Simulation summary

Fe7Pd4Ga (space group P-3m1) by DFT (r2SCAN) => max. atomic moment 3.21 Bohr magnetons, magnetisation μ_0M 0.00 T, abs(P(E_F)) 0.00 %, energy gain of the FM state over the most stable alternative spin configuration -5 meV per magnetic atom